formula & system & method & shortest N(adsorbate)-Zr(surface) bond length [Å] & largest Si-N bond length change, adsorbed minus free molecule [Å] & largest C-N bond length change, adsorbed minus free molecule [Å] & largest Si-C bond length change, adsorbed minus free molecule [Å] \\
\hline
SiMe3(NMe2) adsorbed on bare monoclinic ZrO2(-111) & molecularly adsorbed at 0.75 per nm² & r2SCAN+rVV10 & 2.56 & 0.075 & 0.037 & -0.010 \\